Calculated properties

Formula & Method & Remark & E$_{TS}$ − E$_{IS}$, with the reactants adsorbed separately as the initial state [eV] \\
\hline
adsorbed H$_2$ + adsorbed F → adsorbed HF + adsorbed H over Ru(0001) & optB88-vdW//rev-vdW-DF2 & the same calculation in rev-vdW-DF2 missed its lab check & 0.42 \\
the reaction CH2CHCH2* + O* → CH2CCH2* + OH* on Mo(111) & RPBE//rev-vdW-DF2 & - & 1.22 \\
CHCHCHCHCH + O → CHCHCHCCH + OH reaction with all species adsorbed on Cu(111) & optB88-vdW//rev-vdW-DF2 & the same calculation in rev-vdW-DF2 missed its lab check & 1.25 \\
the reaction C6H6* + O* → cyclo[CCHCHCHCHCH]* + OH* on W(110) & rev-vdW-DF2 & this method missed its lab check & 1.49 \\
CH$_3$C(O)O + O → CH$_2$C(O)O + OH reaction with all species adsorbed on Ir(211) & optB88-vdW//rev-vdW-DF2 & the same calculation in rev-vdW-DF2 missed its lab check & 2.13 \\
CCHCHCHCHC + O → CCHCHCCHC + OH reaction with all species adsorbed on Rh(111) & rev-vdW-DF2 & this method missed its lab check & 1.36 \\
the reaction MoO(OH)Cl2* + H* → MoOCl2* + H2O* on Mo/N-terminated β-Mo2N(001) & optB88-vdW//rev-vdW-DF2 & the same calculation in rev-vdW-DF2 missed its lab check & 2.06 \\
reaction MoBr4* + SiCl3* → MoBr3* + SiBrCl3* on Mo/Si-terminated tetragonal MoSi2(110) & rev-vdW-DF2 & this method missed its lab check; close to its periodic image, so may depend on the cell's size; a much lower path may exist & 1.45 \\
surface reaction TiF$_4$* + AlI$_2$* → AlFI$_2$* + TiF$_3$* on the Al-terminated γ-TiAl(110) surface & r2SCAN+rVV10//rev-vdW-DF2 & the same calculation in rev-vdW-DF2 missed its lab check; the slab's lower magnetic state isn't used & 0.65 \\